formula  space group  case  functional  remark  result
wurtzite ZnO  -  Rh replacing Zn, neutral defect with 3 unpaired electrons, concentration 1 × 10²⁰ cm⁻³  r2SCAN + T-matrix and Boltzmann transport  this method missed its lab check; leaves out scattering by the defect's spin or reorientation; the longest shear waves are probably too slow  mean phonon-defect scattering rate (0.5 THz) 0.063 ns⁻¹; mean phonon-defect scattering rate (1 THz) 1.3 ns⁻¹
zinc-blende GaAs  F-43m  Ta on Ga's site, charge +1, 1 unpaired electron, no free-carrier scattering, 1e20 defects/cm³  r2SCAN + T-matrix and Boltzmann transport  this method missed its lab check on dopants that give free carriers; the defect's scattering is probably a little low; leaves out scattering by the defect's spin or reorientation; the force constants are rough; sensitive to a small gap between the defect's levels  mean phonon-defect scattering rate (0.5 THz) 0.19 ns⁻¹; mean phonon-defect scattering rate (1 THz) 5.7 ns⁻¹; mean phonon-defect scattering rate (1.5 THz) 80 ns⁻¹; mean phonon-defect scattering rate (2 THz) 110 ns⁻¹; mean phonon-defect scattering rate (3 THz) 53 ns⁻¹; mean phonon-defect scattering rate (4 THz) 24 ns⁻¹
beta-Ga2O3  C2/m  Be on Ga's site, tetrahedral Ga site, charge +1, no free-carrier scattering, 1e20 defects/cm³  HSE06 (partly with r2SCAN force constants) + T-matrix and Boltzmann transport  the same calculation in r2SCAN missed its lab check on dopants that give free carriers; the defect's scattering is probably a little low; the longest shear waves are probably too slow  mean phonon-defect scattering rate (1 THz) 1.1 ns⁻¹
cubic BP  -  Ta interstitial, q = +1, defect density 1×10²⁰ cm⁻³, without phonon-carrier scattering  HSE06 (partly with r2SCAN force constants) + T-matrix and Boltzmann transport  the same calculation in r2SCAN missed its lab check on dopants that give free carriers; from a small supercell, whose images affect the defect strongly  mean phonon-defect scattering rate (1.5 THz) 2.8 ns⁻¹; mean phonon-defect scattering rate (2 THz) 12 ns⁻¹; mean phonon-defect scattering rate (3 THz) 320 ns⁻¹; mean phonon-defect scattering rate (4 THz) 500 ns⁻¹; mean phonon-defect scattering rate (6 THz) 230 ns⁻¹; mean phonon-defect scattering rate (8 THz) 260 ns⁻¹
3C-SiC  #216  Cr replacing C, net charge +2, 2 unpaired e⁻, Cr relaxes off-site to a V-Cr_i-like complex, 1E20 defects/cc, no scattering by free electrons or holes  HSE06 (partly with r2SCAN force constants) + T-matrix and Boltzmann transport  the same calculation in r2SCAN missed its lab check on dopants that give free carriers; the defect's scattering is probably a little low; leaves out scattering by the defect's spin or reorientation; from a small supercell, whose images affect the defect strongly; the force constants are rough  mean phonon-defect scattering rate (2 THz) 1.5 ns⁻¹; mean phonon-defect scattering rate (3 THz) 54 ns⁻¹; mean phonon-defect scattering rate (4 THz) 80 ns⁻¹; mean phonon-defect scattering rate (6 THz) 220 ns⁻¹; mean phonon-defect scattering rate (8 THz) 250 ns⁻¹; mean phonon-defect scattering rate (12 THz) 190 ns⁻¹
wurtzite InN  P63mc  Ti on In's site, charge +1, no free-carrier scattering, 1e20 defects/cm³  PBEsol (partly with r2SCAN force constants) + T-matrix and Boltzmann transport  the same calculation in r2SCAN missed its lab check on dopants that give free carriers; the defect's scattering is probably a little low; from a small supercell, whose images affect the defect strongly; the host's gap nearly or wholly closes in this functional  mean phonon-defect scattering rate (0.5 THz) 0.011 ns⁻¹; mean phonon-defect scattering rate (1 THz) 0.19 ns⁻¹; mean phonon-defect scattering rate (1.5 THz) 1.1 ns⁻¹; mean phonon-defect scattering rate (2 THz) 4.3 ns⁻¹; mean phonon-defect scattering rate (3 THz) 31 ns⁻¹; mean phonon-defect scattering rate (4 THz) 58 ns⁻¹
zinc indium gallium oxide (ZnInGaO4)  #160  Co replacing In, modeled as ordered, spin-1/2 defects of charge +1 at 1 × 10²⁶ m⁻³, scattering by free carriers omitted  PBEsol (partly with r2SCAN force constants) + T-matrix and Boltzmann transport  the same calculation in r2SCAN missed its lab check on dopants that give free carriers; the defect's scattering is probably a little low; leaves out scattering by the defect's spin or reorientation; the change in the bonds probably reaches beyond the atoms calculated; the real, disordered material conducts heat much less well; sensitive to a small gap between the defect's levels  mean phonon-defect scattering rate (0.5 THz) 0.029 ns⁻¹; mean phonon-defect scattering rate (1 THz) 0.45 ns⁻¹; mean phonon-defect scattering rate (1.5 THz) 2.3 ns⁻¹; mean phonon-defect scattering rate (2 THz) 6.2 ns⁻¹; mean phonon-defect scattering rate (3 THz) 28 ns⁻¹; mean phonon-defect scattering rate (4 THz) 84 ns⁻¹
diamond (C)  -  Cu interstitial, defect charge -2, spin moment 1 μB, 1×10²⁰ defects per cm³, phonon-electron scattering not included  PBEsol (partly with r2SCAN force constants) + T-matrix and Boltzmann transport  the same calculation in r2SCAN missed its lab check on dopants that give free carriers; leaves out scattering by the defect's spin or reorientation; from a small supercell, whose images affect the defect strongly  mean phonon-defect scattering rate (4 THz) 5.5 ns⁻¹; mean phonon-defect scattering rate (6 THz) 42 ns⁻¹; mean phonon-defect scattering rate (8 THz) 410 ns⁻¹; mean phonon-defect scattering rate (12 THz) 140 ns⁻¹; mean phonon-defect scattering rate (16 THz) 200 ns⁻¹; mean phonon-defect scattering rate (24 THz) 200 ns⁻¹